First-principles data

compound, space group, system, functional, remark, result
chalcopyrite CdSiAs2, -, -1% biaxial strain in the (100) plane, DFT-HSE06, without LO-TO splitting, ω_max(Γ) 401 cm⁻¹
Ba2HfS2Se2, I4/mmm, -, DD-r2SCANH, -, theoretical lowest direct band-gap energy E_dir 1.803 eV